Crystal & Space group & Case & Method & Remark & Transition level above valence band (0/-1) [eV] & Transition level below conduction band (0/-1) [eV] \\
\hline
dysprosium platinum antimonide DyPtSb & #216 & O-on-Sb substitution & HSE06 & further charges may be stable; 4f levels left out & 0.22 & 0.56 \\